Q: What does r²SCAN give for the amorphous ZrO2/crystalline Nb3HfC4 interface, with 4.5 interfacial O atoms per nm² (remark: a learned potential made the glass; this method failed its lab check)?
A: The gate electrode EWF is 3.852 eV.

Task: estimate the r2SCAN+rVV10 result for monoclinic CuNbO3(110) on top of orthorhombic CaCl2(100).
Answer: work of separation per unit area 0.60 J m⁻², shortest distance across the interface 2.26 Å and interfacial dipole shift -0.87 eV

Q: What does dielectric-dependent PBE0 give for amorphous Hf0.9Y0.1O1.67N0.19/4H-SiC (remark: a learned potential made the glass)?
A: The calculated Eg of the dielectric is 5.245 eV.

Task: estimate the r2SCAN with HSE06 band edges result for Ti3Pd5/SiGe(100) (remark: this method failed its lab check).
Answer: φBn 0.72 eV and φBp 0.31 eV

Q: What does r²SCAN give for W_Ti substitutional defect at the interface between TiSi(001) and Si(111) (0.49×10¹⁴/cm²) (remark: the contact is strongly strained; an idealized interface; this method failed its lab check)?
A: The interfacial segregation energy relative to bulk TiSi is -0.20 eV.

Task: estimate the r2SCAN+rVV10 result for bcc Nb(110) on top of cubic RbHgF3(110) (remark: this method failed a lab check: work of separation).
Answer: work of separation per unit area 3.50 J m⁻²

Task: estimate the r2SCAN+rVV10 result for fcc Co(111) on top of tetragonal K2UO4(001).
Answer: shortest distance across the interface 2.03 Å and interfacial dipole shift 2.69 eV

Task: estimate the r2SCAN+rVV10 with dielectric-dependent hybrid r2SCAN band edges result for a cubic CdS(110)/tetragonal AlGaAs2(112) [zincblende (110)] junction, fit 2 (remark: not checked against measurements).
Answer: valence band step from AlGaAs2 to CdS -1.44 eV and conduction band step from AlGaAs2 to CdS -0.70 eV

Task: estimate the HSE06 with spin–orbit coupling result for the In0.375Ga0.625P/Al0.9375Ga0.0625As0.5P0.5 heterojunction on GaAs(001).
Answer: conduction band step from In0.375Ga0.625P to Al0.9375Ga0.0625As0.5P0.5 -0.287 eV, valence band step from Al0.9375Ga0.0625As0.5P0.5 to In0.375Ga0.625P 0.254 eV, calculated Eg(In0.375Ga0.625P) 1.951 eV and calculated Eg(Al0.9375Ga0.0625As0.5P0.5) 1.918 eV

Q: What does r2SCAN+rVV10 with HSE06 band edges give for an orthorhombic antiperovskite Sr3SiO(010)/α-CdP2(010) junction?
A: The valence band step from CdP2 to Sr3SiO is 0.69 eV and the conduction band step from CdP2 to Sr3SiO is -0.74 eV.

Task: estimate the HSE06 with spin–orbit coupling result for the AlAs/In0.5Al0.5As0.25P0.75 heterojunction on GaAs(001).
Answer: conduction band step from AlAs to In0.5Al0.5As0.25P0.75 0.113 eV, valence band step from In0.5Al0.5As0.25P0.75 to AlAs 0.024 eV, calculated Eg(AlAs) 1.971 eV and calculated Eg(In0.5Al0.5As0.25P0.75) 2.109 eV

Q: What does r2SCAN+rVV10 give for antiperovskite Ti3AlN(111) on top of monoclinic CaGa4O7(110) (remark: this method failed a lab check: work of separation)?
A: The work of separation per unit area is 3.05 J m⁻².